Simulation summary

Compound & Symmetry & Functional & Volume [Å³ per atom] \\
\hline
Ta$_{3}$Mo$_{3}$Ge$_{2}$Si & P-62m & MS-PBEl & 16 \\
YMoSn & P4/nmm & r2SCAN+rVV10 & 22 \\
SrNbO2 & R-3m & PET-OMat-S (machine-learned potential) & 13 \\
HfIn2 & P4/mmm & r2SCAN+SOC & 23 \\
Cu$_{2}$AgZn & P4/mmm & r²SCAN & 13 \\
AgZn2Ga & R3m & LDA & 15 \\
Mg$_{2}$Zn$_{3}$Te$_{5}$ & I-4m2 & r²SCAN & 31 \\
Zn7S2Se2Te3 & R3m & Stillinger-Weber (force field) & 24 \\
Rb$_{2}$TeBr$_{3}$Cl$_{3}$ & Cm & BLYP & 40 \\
Nb$_{5}$In & P4/mmm & LDA & 18 \\
SrCa$_{3}$Zn$_{2}$ & P4mm & BLYP & 32 \\
BaAg$_{2}$Se$_{2}$ & I4$_{1}$/amd & PET-OMat-S (machine-learned potential) & 31 \\